Calculated properties

| formula | case | functional | remark | average initial-state binding-energy shift ΔE_B of the Zr 3d level from its mean in the interior of the amorphous ZrO2 [eV] | lowest initial-state Zr 3d BE shift with respect to the average line position inside the a-ZrO2 [eV] | maximum initial-state Zr 3d core-level shift relative to the mean line inside the amorphous ZrO2 [eV] |
|---|---|---|---|---|---|---|
| all-amorphous ZrO2-on-SiO2 stack | model's 16 Zr atoms bonded to seven O in the amorphous ZrO2 in a stack | PBEsol on HSE06 geometries | atoms' shifts narrowly missed their lab check; one small model of the interface | 0.03 | -0.41 | 0.58 |